DFT results

Sr2Pt4Ge3Bi in P-4m2
functional: r2SCAN
worst-axis ρ<sub>0λ</sub>: 46.6 ×10⁻¹⁶ Ω m²

yttrium cobalt gallium boride Y<sub>2</sub>Co<sub>5</sub>GaB<sub>2</sub> in P4/mbm
functional: r2SCAN
worst-axis ρ<sub>0λ</sub>: 51.5 ×10⁻¹⁶ Ω m²
degree of spin polarization of the current: -9 %

Ba2Pt6ZnB in R-3m
functional: r2SCAN
worst-axis ρ<sub>0λ</sub>: 52.2 ×10⁻¹⁶ Ω m²

ZrCr5P3 in P21/m
functional: r2SCAN
worst-axis ρ<sub>0λ</sub>: 104 ×10⁻¹⁶ Ω m²